Simulation summary

PtAlO4 in Cmmm; RPA@r2SCAN; total energy with respect to the I41md-ordered phase 19.05 meV per atom
Ag₄Sn in C2/m, +3.6% biaxial strain in the (100) plane; DFT (r2SCAN); unit-cell parameter a 9.430 Å; lattice constant b 4.406 Å; unit-cell parameter c 6.776 Å; mass density 9.762 g/cc; mean nearest-neighbour distance 2.876 Å; minimum distance from Ag to its nearest neighbors 2.868 Å [measured: unstrained Ag4Sn (Mg type (hP2), P63/mmc): density = 10 g/cm³]